First-principles data

Calculations on single Ir atom on defective monolayer h-BN (free-standing, 4-atom vacancy: one N and its three first neighbours) (where it lands) with r2SCAN+rVV10 yield an atoms-in-molecules (AIM) charge on Ir of 1.17 e, a m_Hirshfeld(Ir) of 1.64 μ_B, a net spin moment of 1 μ_B and a distance of closest approach between Ir and N atoms of 1.91 Å. With r2SCAN, we obtain for interstitial C next to interstitial C in C (space group Fd-3m) (charge +1, C2h symmetry, local vibrational mode: the 3rd highest of 5 found about its light atoms, shared by the defect's C and C) (remark: the defect has a further local mode, which wasn't calculated) a harmonic wavenumber ν̃ of 1778 cm^-1 and a harmonic frequency with both ¹²C atoms of the defect replaced by ¹³C of 1729 cm^-1. Calculations on HCl adsorbed on GaN(10-10), with one F on each top Ga and one H on each top N (coverage 1.01 per nm², reacted: split into Cl (on Ga) and HF (with F from the surface, unbound), 1 Cl-H bond opened) with HSE06-D3//r2SCAN+rVV10 (remark: not checked against measurements; other products may be lower) yield a reaction energy for chemisorption from the gas, with reaction at the surface (negative = exothermic) of -0.96 eV. With PBEsol, we obtain for interstitial B at the Si-terminated CoSi2(111)/Ta-terminated WC-type TaN(0001) coincidence interface (one solute atom per 0.86 nm², matched at 7:12 surface cells, rotated by 10.9°, TaN strained by -2.2% and -2.2%) (remark: not checked against measurements; an idealized interface, with no sites tried inside the TaN) an E_seg at the most stable site, relative to a bulk CoSi2 interstitial site (negative = bound) of -2.55 eV. Calculations on the reaction Ga-O + H2O → Ga-OH + H-O of one molecule with one Ga-O bond in Ga2O3 in the amorphous state (at one 1.82 Å bond picked as typical, with the attacked Ga bonded to 4 O, and the leaving O to 3 Ga at angles of 119° and 133° to the bond) with r2SCAN+rVV10 (remark: this method missed its lab check on reaction energies; a learned potential made the glass; other bonds change too; the search is unsure in glasses with a metal; the attacked bond doesn't fully break) yield a ΔG_rxn (25 °C, each gas at 1 bar) of 0.22 eV, a ΔG_rxn (400 °C, each gas at 1 bar) of 0.86 eV and a ΔG_rxn (900 °C, each gas at 1 bar) of 1.68 eV. With r2SCAN+rVV10, we obtain for monoclinic (P21/c) HfO2 with Gd on 12.5% of the cation sites, Ce on 6.25% of the cation sites and compensating vacancies on 3.12% of the O sites (stress-free, one quasi-random Hf26Gd4Ce2O62 cell) a density (ρ) of 9.482 g cm⁻³ and an effective IR-active phonon frequency of 319 cm^-1. Calculations on CH2CHNH2 adsorbed on Si-terminated NiSi2(111) with rev-vdW-DF2 yield a minimum bond length from adsorbed-species carbon to surface silicon of 1.95 Å, a minimum bond length from adsorbed-species nitrogen to surface silicon of 2.04 Å, a maximum C-H bond length within the adsorbate of 1.11 Å, a r(C–C) within the adsorbate of 1.54 Å, a length of the C–N bond in the adsorbed state of 1.52 Å and a length of the N–H bond in the adsorbed state of 1.03 Å. Calculations on Ni3In2S2 shandite (r2SCAN structure) with PBEsol yield a ρλ along the a axis at constant λ of 17.2 ×10⁻¹⁶ Ω m², a ρλ along the c axis at constant λ of 34.8 ×10⁻¹⁶ Ω m² and a resistivity-mean free path product ρλ in the constant-λ approximation (from the orientationally averaged conductivity) of 20.7 ×10⁻¹⁶ Ω m².